{"compound": "LuB2C2", "space_group": "P4/mbm", "system": "r2SCAN structure", "method": "LAK + Boltzmann transport with a constant mean free path", "remark": "not checked against measurements", "orbital contribution to the transverse MR ratio (3-axis avg., B·λ = 100 T·nm) [%]": 0.86, "orbital contribution to the transverse MR ratio (3-axis avg., B·λ = 1000 T·nm) [%]": 20, "longitudinal Lorentz-force magnetoresistance Δρ/ρ0 (three-axis mean, B × mean free path = 100 T nm) [%]": 0.29, "longitudinal Lorentz-force magnetoresistance Δρ/ρ0 (three-axis mean, B × mean free path = 1000 T nm) [%]": 9.2}
{"compound": "La2CuGe6", "space_group": "Amm2", "system": "r2SCAN structure, axes b < a < c", "method": "HSE06 + Boltzmann transport with a constant mean free path", "remark": "not checked against measurements", "orbital contribution to the transverse MR ratio (3-axis avg., B·λ = 100 T·nm) [%]": 3.7, "orbital contribution to the transverse MR ratio (3-axis avg., B·λ = 1000 T·nm) [%]": 94, "longitudinal Lorentz-force magnetoresistance Δρ/ρ0 (three-axis mean, B × mean free path = 100 T nm) [%]": 1.4, "longitudinal Lorentz-force magnetoresistance Δρ/ρ0 (three-axis mean, B × mean free path = 1000 T nm) [%]": 19}
{"compound": "Heusler YPd2Pb", "space_group": "Fm-3m", "system": "r2SCAN structure", "method": "r2SCAN + Boltzmann transport with a constant mean free path", "remark": "not checked against measurements; the lattice has imaginary phonons at 295 K in one or more functionals", "orbital contribution to the transverse MR ratio (3-axis avg., B·λ = 100 T·nm) [%]": 2.0, "orbital contribution to the transverse MR ratio (3-axis avg., B·λ = 1000 T·nm) [%]": 46, "longitudinal Lorentz-force magnetoresistance Δρ/ρ0 (three-axis mean, B × mean free path = 100 T nm) [%]": 1.5, "longitudinal Lorentz-force magnetoresistance Δρ/ρ0 (three-axis mean, B × mean free path = 1000 T nm) [%]": 32}
{"compound": "Hf2Zn", "space_group": "I4/mmm", "system": "r2SCAN structure", "method": "HSE06 + Boltzmann transport with a constant mean free path", "remark": "not checked against measurements", "orbital contribution to the transverse MR ratio (3-axis avg., B·λ = 100 T·nm) [%]": 0.69, "orbital contribution to the transverse MR ratio (3-axis avg., B·λ = 1000 T·nm) [%]": 29, "longitudinal Lorentz-force magnetoresistance Δρ/ρ0 (three-axis mean, B × mean free path = 100 T nm) [%]": 0.33, "longitudinal Lorentz-force magnetoresistance Δρ/ρ0 (three-axis mean, B × mean free path = 1000 T nm) [%]": 16}
{"compound": "RhSb", "space_group": "Pnma", "system": "r2SCAN structure, axes b < a < c", "method": "r2SCAN + SOC + Boltzmann transport with a constant mean free path", "remark": "not checked against measurements", "orbital contribution to the transverse MR ratio (3-axis avg., B·λ = 100 T·nm) [%]": 1.9, "orbital contribution to the transverse MR ratio (3-axis avg., B·λ = 1000 T·nm) [%]": 43, "longitudinal Lorentz-force magnetoresistance Δρ/ρ0 (three-axis mean, B × mean free path = 100 T nm) [%]": 0.48, "longitudinal Lorentz-force magnetoresistance Δρ/ρ0 (three-axis mean, B × mean free path = 1000 T nm) [%]": 9.4}
{"compound": "Y4Rh9Si5", "space_group": "R-3m", "system": "r2SCAN structure", "method": "LAK + Boltzmann transport with a constant mean free path", "remark": "not checked against measurements", "orbital contribution to the transverse MR ratio (3-axis avg., B·λ = 100 T·nm) [%]": 3.9, "orbital contribution to the transverse MR ratio (3-axis avg., B·λ = 1000 T·nm) [%]": 76, "longitudinal Lorentz-force magnetoresistance Δρ/ρ0 (three-axis mean, B × mean free path = 100 T nm) [%]": 1.7, "longitudinal Lorentz-force magnetoresistance Δρ/ρ0 (three-axis mean, B × mean free path = 1000 T nm) [%]": 32}
{"compound": "Ni2Zn3Si", "space_group": "Fd-3m", "system": "r2SCAN structure", "method": "HSE06 + Boltzmann transport with a constant mean free path", "remark": "not checked against measurements", "orbital contribution to the transverse MR ratio (3-axis avg., B·λ = 100 T·nm) [%]": 3.5, "orbital contribution to the transverse MR ratio (3-axis avg., B·λ = 1000 T·nm) [%]": 49, "longitudinal Lorentz-force magnetoresistance Δρ/ρ0 (three-axis mean, B × mean free path = 100 T nm) [%]": 2.1, "longitudinal Lorentz-force magnetoresistance Δρ/ρ0 (three-axis mean, B × mean free path = 1000 T nm) [%]": 34}
{"compound": "ZrPtGa", "space_group": "P-62c", "system": "r2SCAN structure", "method": "PBEsol + Boltzmann transport with a constant mean free path", "remark": "not checked against measurements", "orbital contribution to the transverse MR ratio (3-axis avg., B·λ = 100 T·nm) [%]": 1.8, "orbital contribution to the transverse MR ratio (3-axis avg., B·λ = 1000 T·nm) [%]": 61, "longitudinal Lorentz-force magnetoresistance Δρ/ρ0 (three-axis mean, B × mean free path = 100 T nm) [%]": 0.86, "longitudinal Lorentz-force magnetoresistance Δρ/ρ0 (three-axis mean, B × mean free path = 1000 T nm) [%]": 25}